Simulation summary

* C16H10F2N2 in P2_1/c: HSE06 calculated band gap 3.26 eV
* Sc2Ga2Al3 in C2/m: r²SCAN incompressibility 91 GPa